PBE predicts that Ti₃Ni₄Sb₄ (titanium nickel antimonide) [P4̄3m] has an average volume per atom of 18.8 Å³ per atom.
r2SCAN+U predicts that LaBiMn₂O₆ (lanthanum bismuth manganese oxide) [Cc] has a calculated density of 7.58 g/cm^3, an E_hull (compound itself excluded from the hull) of 24 meV per atom and a density of states at the Fermi energy of 0.05 per eV per atom.
r2SCAN+rVV10 predicts that Na2Al2As2O7 [P-3m1] has a calculated density of 3.15 g/cm^3, an E_hull (compound itself excluded from the hull) of 27 meV per atom and a cohesive energy (E_coh) of 5.04 eV atom⁻¹.
r²SCAN gives Rb₃PdH₃ (rubidium palladium hydride) [P4/mmm] a calculated band gap of 1.74 eV.
r²SCAN predicts that Ba₂CuPdO₄ (barium copper palladium oxide) [P2₁/m] has a heat of formation of -1.82 eV atom⁻¹.
r²SCAN gives NaAlC (sodium aluminum carbide) [F4̄3m] a calculated density of 2.68 g/cm^3, an E_hull (compound itself excluded from the hull) of 701 meV per atom and a cohesive energy (E_coh) of 3.52 eV atom⁻¹.
r²SCAN predicts that CrAlGe (chromium aluminum germanide) [Fdd2] has a calculated density of 5.71 g/cm^3, an E_hull (compound itself excluded from the hull) of 108 meV per atom, a cohesive energy (E_coh) of 3.70 eV atom⁻¹ and a density of states at the Fermi energy of 0.40 per eV per atom.
PBE predicts that YMgAu₂ intermetallic [Fm3̄m] has an average volume per atom of 20.9 Å³ per atom.